First-principles data

[r2SCAN + T-matrix and Boltzmann transport] bixbyite In2O3 in Ia-3, Mg on In's site, C2-symmetric In site, charge -1, no free-carrier scattering, 1e20 defects/cm³, 300 K, relaxation-time approximation (remark: this method missed its lab check on dopants that give free carriers; the defect's scattering is probably a little low): phonon frequency at 50% cumulative lattice thermal conductivity = 1.5 THz, MFP below which phonons contribute 50% of the lattice thermal conductivity = 120 nm
[PBEsol (partly with r2SCAN force constants) + T-matrix and Boltzmann transport] 4H-SiC in P63mc, La on Si's site, 4H polytype, quasi-cubic (k) Si site, charge -1, no free-carrier scattering, 1e20 defects/cm³, 300 K, relaxation-time approximation (remark: the same calculation in r2SCAN missed its lab check on dopants that give free carriers; the defect's scattering is probably a little low; from a small supercell, whose images affect the defect strongly): phonon frequency at 50% cumulative lattice thermal conductivity = 5.5 THz, MFP below which phonons contribute 50% of the lattice thermal conductivity = 92 nm
[PBEsol (partly with r2SCAN force constants) + T-matrix and Boltzmann transport] α-Al2O3 in R-3c, Nb on Al's site, charge -1, 3 unpaired electrons, no free-carrier scattering, 1e20 defects/cm³, 300 K, relaxation-time approximation (remark: the same calculation in r2SCAN missed its lab check on dopants that give free carriers; the defect's scattering is probably a little low; leaves out scattering by the defect's spin or reorientation): phonon frequency at 50% cumulative lattice thermal conductivity = 3.9 THz, MFP below which phonons contribute 50% of the lattice thermal conductivity = 37 nm
[r2SCAN + T-matrix and Boltzmann transport] carbon in Fd-3m, No. 227, Li_C defect, charge state 0, 3 unpaired spins, defect concentration 1e20 cm⁻³, at 300 K in the relaxation time approximation (remark: this method missed its lab check; leaves out scattering by the defect's spin or reorientation; rough, as an atom is too loosely held to be harmonic): phonon frequency at 50% cumulative lattice thermal conductivity = 12 THz, MFP below which phonons contribute 50% of the lattice thermal conductivity = 180 nm
[r2SCAN + T-matrix and Boltzmann transport] aluminum nitride, Au_Al defect, q = -2, defect density 1×10²⁰ cm⁻³, RTA at 300 K, without phonon-carrier scattering (remark: this method missed its lab check on dopants that give free carriers; the defect's scattering is probably a little low; may not be converged in the phonon mesh; rough, as an atom is too loosely held to be harmonic): phonon frequency at 50% cumulative lattice thermal conductivity = 4.9 THz, MFP below which phonons contribute 50% of the lattice thermal conductivity = 120 nm
[HSE06 (partly with r2SCAN force constants) + T-matrix and Boltzmann transport] c-boron arsenide, In_B defect, defect charge q = 0, n_def = 1 × 10^20 cm^-3, T = 300 K, RTA solution (remark: the same calculation in r2SCAN missed its lab check; from a small supercell, whose images affect the defect strongly): phonon frequency at 50% cumulative lattice thermal conductivity = 4.0 THz, MFP below which phonons contribute 50% of the lattice thermal conductivity = 190 nm
[HSE06 (partly with r2SCAN force constants) + T-matrix and Boltzmann transport] gallium arsenide, O_i defect, q = -2, defect density 1×10²⁰ cm⁻³, RTA at 300 K, without phonon-carrier scattering (remark: the same calculation in r2SCAN missed its lab check on dopants that give free carriers; the defect's scattering is probably a little low): phonon frequency at 50% cumulative lattice thermal conductivity = 1.3 THz, MFP below which phonons contribute 50% of the lattice thermal conductivity = 320 nm
[PBEsol (partly with r2SCAN force constants) + T-matrix and Boltzmann transport] indium gallium zinc oxide in R3m, No. 160, Fe_Zn defect, ordered structure, charge state +2, 4 unpaired electrons, phonon-carrier scattering neglected, defect concentration 1×10²⁰ cm⁻³, T = 300 K, RTA (remark: the same calculation in r2SCAN missed its lab check on dopants that give free carriers; the defect's scattering is probably a little low; leaves out scattering by the defect's spin or reorientation; the real, disordered material conducts heat much less well): phonon frequency at 50% cumulative lattice thermal conductivity = 1.3 THz, MFP below which phonons contribute 50% of the lattice thermal conductivity = 240 nm